{"compound": "GaN (hexagonal, P63mc) with 6.25% Sn occupancy on the Ga site (2.7×10²¹ cm⁻³)", "system": "neutral dopants in a periodic supercell, undoped r2SCAN lattice parameters, without SOC", "method": "LAK on r2SCAN geometries", "remark": "not checked against measurements", "shift of the valence band maximum on doping, referenced to the host atomic cores [eV]": -0.076, "spectral weight retained by the valence band edge [%]": 96, "Sn contribution to the valence band maximum [%]": 0.7, "EC(doped) − EC(undoped) with the host cores aligned [eV]": -0.343, "Bloch character retained by the conduction band edge [%]": 95, "tin character of the conduction band edge [%]": 7.8}
{"compound": "GaAs (space group F-43m) doped with Mg to 1.4×10²¹ cm⁻³ (6.25% substitution of Ga)", "system": "neutral dopants in a periodic supercell, undoped r2SCAN lattice parameters, without SOC", "method": "r2SCAN meta-GGA", "remark": "not checked against measurements", "shift of the valence band maximum on doping, referenced to the host atomic cores [eV]": 0.083, "spectral weight retained by the valence band edge [%]": 97, "Mg contribution to the valence band maximum [%]": 0.7, "EC(doped) − EC(undoped) with the host cores aligned [eV]": 0.177, "Bloch character retained by the conduction band edge [%]": 91, "magnesium character of the conduction band edge [%]": 0.4}
{"compound": "F-43m SiGe host with tin incorporated at 3.12% of the germanium lattice positions (7.3×10²⁰ cm⁻³)", "system": "ordered alloy, periodic dopants in charge state q = 0, undoped lattice parameters from r2SCAN, w/o SOC", "method": "TASK on r2SCAN geometries", "remark": "not checked against measurements", "shift of the valence band maximum on doping, referenced to the host atomic cores [eV]": 0.028, "spectral weight retained by the valence band edge [%]": 99, "Sn contribution to the valence band maximum [%]": 3.2, "EC(doped) − EC(undoped) with the host cores aligned [eV]": 0.000, "Bloch character retained by the conduction band edge [%]": 98, "tin character of the conduction band edge [%]": 1.7}
{"compound": "3C-SiC (F-43m) with Te on 0.926% of the C sites (4.5×10²⁰ cm⁻³)", "system": "periodic array of neutral dopants, at the undoped r2SCAN lattice, no spin-orbit coupling", "method": "LAK on r2SCAN geometries", "remark": "not checked against measurements", "shift of the valence band maximum on doping, referenced to the host atomic cores [eV]": 0.006, "spectral weight retained by the valence band edge [%]": 96, "Te contribution to the valence band maximum [%]": 2.8, "EC(doped) − EC(undoped) with the host cores aligned [eV]": -0.126, "Bloch character retained by the conduction band edge [%]": 97, "tellurium character of the conduction band edge [%]": 1.8}
{"compound": "ZnO (hexagonal, P63mc) with 6.25% Hf occupancy on the Zn site (2.6×10²¹ cm⁻³)", "system": "neutral dopants in a periodic supercell, undoped r2SCAN lattice parameters, without SOC", "method": "TASK on r2SCAN geometries", "remark": "not checked against measurements", "shift of the valence band maximum on doping, referenced to the host atomic cores [eV]": 0.059, "spectral weight retained by the valence band edge [%]": 67, "Hf contribution to the valence band maximum [%]": 0.1, "EC(doped) − EC(undoped) with the host cores aligned [eV]": -0.313, "Bloch character retained by the conduction band edge [%]": 97, "hafnium character of the conduction band edge [%]": 3.1}
{"compound": "β-Ga2O3:H (C2/m, [H] = 9.5×10²⁰ cm⁻³, on 1.67% of O sites)", "system": "ordered neutral dopants, 3 Ga neighbors (1 tetrahedral), undoped-host lattice (r2SCAN), site sym. m, w/o SOC", "method": "HSE06 on r2SCAN geometries", "remark": "not checked against measurements; another form is close in energy, and other methods may prefer it", "shift of the valence band maximum on doping, referenced to the host atomic cores [eV]": -0.027, "spectral weight retained by the valence band edge [%]": 93, "H contribution to the valence band maximum [%]": 0.1, "EC(doped) − EC(undoped) with the host cores aligned [eV]": 0.004, "Bloch character retained by the conduction band edge [%]": 96, "hydrogen character of the conduction band edge [%]": 1.0}
{"compound": "Ge (Fd-3m) doped with 1.56 at.% substitutional Tl (6.8×10²⁰ cm⁻³)", "system": "periodic dopants in the neutral charge state, undoped r2SCAN lattice vectors, spin-orbit effects omitted, bottom of the conduction band taken at L", "method": "HSE06 on r2SCAN geometries", "remark": "not checked against measurements", "shift of the valence band maximum on doping, referenced to the host atomic cores [eV]": 0.179, "spectral weight retained by the valence band edge [%]": 91, "Tl contribution to the valence band maximum [%]": 4.3, "EC(doped) − EC(undoped) with the host cores aligned [eV]": 0.050, "Bloch character retained by the conduction band edge [%]": 96, "thallium character of the conduction band edge [%]": 0.7}
{"compound": "In2O3 (Ia-3) doped with tin to 4.8×10²⁰ cm⁻³ (1.56% of the indium sites)", "system": "periodically repeated neutral dopants, site with 6 O neighbors and point symmetry -3, r2SCAN lattice constants of the pristine host, no SOC", "method": "r2SCAN meta-GGA", "remark": "not checked against measurements; another form is close in energy, and other methods may prefer it", "shift of the valence band maximum on doping, referenced to the host atomic cores [eV]": -0.016, "spectral weight retained by the valence band edge [%]": 96, "Sn contribution to the valence band maximum [%]": 0.0, "EC(doped) − EC(undoped) with the host cores aligned [eV]": -0.048, "Bloch character retained by the conduction band edge [%]": 99, "tin character of the conduction band edge [%]": 1.2}
{"compound": "B-substituted 4H-SiC (P63mc, 2.08% of Si atoms replaced, dopant density 1.0×10²¹ cm⁻³)", "system": "neutral impurity under periodic boundary conditions, hexagonal-layer site surrounded by 4 C, site-symmetry group 3m, cell held at the undoped r2SCAN lattice, without spin-orbit coupling", "method": "HSE06 on r2SCAN geometries", "remark": "not checked against measurements; another form is close in energy, and other methods may prefer it", "shift of the valence band maximum on doping, referenced to the host atomic cores [eV]": 0.173, "spectral weight retained by the valence band edge [%]": 96, "B contribution to the valence band maximum [%]": 1.2, "EC(doped) − EC(undoped) with the host cores aligned [eV]": 0.091, "Bloch character retained by the conduction band edge [%]": 99, "boron character of the conduction band edge [%]": 0.1}
{"compound": "InGaZnO4 (R3m) with Sn on 6.25% of the Zn sites (7.7×10²⁰ cm⁻³)", "system": "crystal with Ga and Zn in separate layers, periodic array of neutral dopants, at the undoped r2SCAN lattice, no spin-orbit coupling", "method": "r2SCAN meta-GGA", "remark": "not checked against measurements; its carriers just fill a band of the ordered array, and might be free in a random alloy", "shift of the valence band maximum on doping, referenced to the host atomic cores [eV]": -0.069, "spectral weight retained by the valence band edge [%]": 87, "Sn contribution to the valence band maximum [%]": 0.1, "EC(doped) − EC(undoped) with the host cores aligned [eV]": -0.171, "Bloch character retained by the conduction band edge [%]": 95, "tin character of the conduction band edge [%]": 3.6}
{"compound": "Si3Ge in the P-4m2 structure with 12.5% C occupancy of the Ge sublattice (1.5×10²¹ cm⁻³)", "system": "ordered alloy, periodic dopants in charge state q = 0, undoped lattice parameters from r2SCAN, w/o SOC", "method": "TASK on r2SCAN geometries", "remark": "not checked against measurements", "shift of the valence band maximum on doping, referenced to the host atomic cores [eV]": -0.034, "spectral weight retained by the valence band edge [%]": 91, "C contribution to the valence band maximum [%]": 2.5, "EC(doped) − EC(undoped) with the host cores aligned [eV]": -0.018, "Bloch character retained by the conduction band edge [%]": 90, "carbon character of the conduction band edge [%]": 4.7}
{"compound": "3C polytype of SiC (F-43m) in which gallium substitutes for 1.56% of the silicon atoms (7.6×10²⁰ dopants per cm³)", "system": "neutral dopants in a periodic supercell, undoped r2SCAN lattice parameters, without SOC", "method": "TASK on r2SCAN geometries", "remark": "not checked against measurements", "shift of the valence band maximum on doping, referenced to the host atomic cores [eV]": 0.108, "spectral weight retained by the valence band edge [%]": 83, "Ga contribution to the valence band maximum [%]": 4.2, "EC(doped) − EC(undoped) with the host cores aligned [eV]": 0.057, "Bloch character retained by the conduction band edge [%]": 99, "gallium character of the conduction band edge [%]": 1.0}